Simulation summary

At the LDA level, intermetallic Mn$_{2}$Fe$_{3}$Co$_{3}$ (R-3m) (remark: doubtful: it includes the strain energy of another functional's geometry) shows a mixing energy relative to MnFe$_{3}$ and MnCo$_{3}$ in the R-3m structure of -21.07 meV/atom.